Computed values

When V_Si near the SiO2/Si(111) interface (1.5 Å into the Si from interface 2, Si coordination 4) is calculated with HISS (remark: one site in one model; the defect moves or rebonds away from this site; includes a wider rearrangement of the stack; the same calculation in HSE06 missed its lab check), the E_t − E_v (+1/0), Si is 0.21 eV.